First-principles data

a-Si₃N₄ with an areal density of 4.3 per nm² for NH₂ and 4.3 per nm² for NH, reaction Mo(CO)6 → Mo(CO)5* + CO at a full inhibitor layer of acetylacetone (enol) (bound by Hacac + NH2* → C5H7O2* + NH3; 3.4 per nm²), less one molecule per cell,, 1.16 nm² supercell, gas pressure 10 Pa by transition-state theory on optB88-vdW//r²SCAN+rVV10 (remark: not checked against measurements; from a constrained structure, not a true saddle; its edge-sharing tetrahedra may be unusually reactive; one patch of a glass that a learned potential made; the slab has a lower form; with estimated vibrations) => log k (base 10, k in s⁻¹) for the surface reaction from the adsorbed state at 250 °C -6.7
amorphous HfO₂ with 6.7 OH/nm², reaction O-[C4H12NSi]* + Hf(NMe2)4 → O-Hf(NMe2)3* + [C4H12NSi]NMe2 (Hf(NMe2)4 = tetrakis(dimethylamido)hafnium) at a full inhibitor layer of bis(dimethylamino)dimethylsilane (bound by SiMe2(NMe2)2 + H* → SiC4H12N* + C2H7N; 1.7 per nm²), less one molecule per cell,, 1.19 nm² supercell, gas pressure 10 Pa by transition-state theory on rev-vdW-DF2//r²SCAN+rVV10 (remark: not checked against measurements; from a constrained structure, not a true saddle; one patch of a glass that a learned potential made; with estimated vibrations) => log k (base 10, k in s⁻¹) for the surface reaction from the adsorbed state at 250 °C -4.8
dried amorphous SiO₂ surface exposing strained Si sites (free OH density 1.4 nm⁻²), reaction SiH4 → SiH3* + H*, 1.45 nm² supercell, gas pressure 10 Pa by transition-state theory on HSE06-D3(BJ)//r²SCAN+rVV10 (remark: r2SCAN+rVV10 missed its lab check on sticking probabilities; one patch of a glass that a learned potential made; the slab has a lower form; with estimated vibrations) => log k (base 10, k in s⁻¹) for the surface reaction from the adsorbed state at 250 °C 7.2
amorphous Al₂O₃ with 7.2 OH/nm², reaction SiMe3Cl → SiC3H9* + Cl* (SiMe3Cl = chlorotrimethylsilane), 1.11 nm² supercell, gas pressure 10 Pa by transition-state theory on ωB97M-V//r²SCAN+rVV10 (remark: r2SCAN+rVV10 missed its lab check on sticking probabilities; one patch of a glass that a learned potential made; the slab has a lower form; with estimated vibrations) => log k (base 10, k in s⁻¹) for the surface reaction from the adsorbed state at 250 °C 3.3
clean TiN (100) facet, reaction Ru(dmbd)(CO)3 → Ru(dmbd)(CO)2* + CO* (Ru(dmbd)(CO)3 = tricarbonyl(2,3-dimethylbutadiene)ruthenium) at a full inhibitor layer of butanal (bound by butanal → C4H7O* + ½ H2; 5.6 per nm²), 1.78 nm² supercell, gas pressure 10 Pa by transition-state theory on rev-vdW-DF2//r²SCAN+rVV10 (remark: not checked against measurements; a higher saddle may lie on the way; from a constrained structure, not a true saddle; the inhibitors move aside, over an unknown barrier; the true top may be higher; with estimated vibrations) => log k (base 10, k in s⁻¹) for the surface reaction from the adsorbed state at 250 °C -19.5
Si(100)-(2×1):H with one H per dimer atom, reaction Si-H* + TiBr4 → Si-TiBr3* + HBr, 1.18 nm² supercell, gas pressure 10 Pa by transition-state theory on optB88-vdW//r²SCAN+rVV10 (remark: r2SCAN+rVV10 missed its lab check on sticking probabilities; with estimated vibrations) => log k (base 10, k in s⁻¹) for the surface reaction from the adsorbed state at 250 °C -3.3
pristine W(110), reaction Hf(NMe2)4 → Hf(NMe2)3* + NMe2* (Hf(NMe2)4 = tetrakis(dimethylamido)hafnium) at a full inhibitor layer of methanesulfonic acid (bound by MeSO3H → CH3SO3* + ½ H2; 6.1 per nm²), less one molecule per cell,, 1.48 nm² supercell, gas pressure 10 Pa by transition-state theory on optB88-vdW//r²SCAN+rVV10 (remark: not checked against measurements; a lower path may exist; from a constrained structure, not a true saddle; its electronic state is in doubt; the inhibitors move aside, over an unknown barrier; with estimated vibrations) => log k (base 10, k in s⁻¹) for the surface reaction from the adsorbed state at 250 °C -25.0
pristine Ru(0001), reaction HfCp(NMe2)3 → Hf(C5H5)(NMe2)2* + NMe2* (HfCp(NMe2)3 = (cyclopentadienyl)tris(dimethylamido)hafnium) at a full inhibitor layer of methanesulfonic acid (bound by MeSO3H → CH3SO3* + ½ H2; 5.7 per nm²), 1.57 nm² supercell, gas pressure 10 Pa by transition-state theory on optB88-vdW//r²SCAN+rVV10 (remark: not checked against measurements; a structure isn't fully relaxed; an inhibitor lifts off the surface, over an unknown barrier; from a constrained structure, not a true saddle; includes a rearrangement of the surface; its electronic state is in doubt; the inhibitors move aside, over an unknown barrier; with estimated vibrations) => log k (base 10, k in s⁻¹) for the surface reaction from the adsorbed state at 250 °C -30.6
bare Mo(110), reaction Ru(tmm)(CO)3 → Ru(tmm)(CO)3* (between the inhibitors; Ru(tmm)(CO)3 = tricarbonyl(trimethylenemethane)ruthenium) at a full inhibitor layer of ethanol (bound by EtOH → C2H5O* + ½ H2; 5.9 per nm²), 1.54 nm² cell, gas at 10 Pa by transition-state theory on optB88-vdW//r²SCAN+rVV10 (remark: not checked against measurements; from a constrained structure, not a true saddle; the inhibitors move aside, over an unknown barrier; the top may be a constrained point on the way into the layer; with estimated vibrations) => log k (base 10, k in s⁻¹) for the surface reaction from the adsorbed state at 250 °C -1.3
amorphous InGaZnO₄ with 6.9 OH/nm², reaction [C4H9S]* + Hf(NMe2)4 → NMe2* + [C4H9S]Hf(NMe2)3 (Hf(NMe2)4 = tetrakis(dimethylamido)hafnium) at a full inhibitor layer of butanethiol (bound by BuSH + OH* → C4H9S* + H2O; 5.2 per nm²), less one molecule per cell,, 1.16 nm² supercell, gas pressure 10 Pa by transition-state theory on HSE06-D3(BJ)//r²SCAN+rVV10 (remark: not checked against measurements; from a constrained structure, not a true saddle; one patch of a glass that a learned potential made; the slab has a lower form; with estimated vibrations) => log k (base 10, k in s⁻¹) for the surface reaction from the adsorbed state at 250 °C -6.6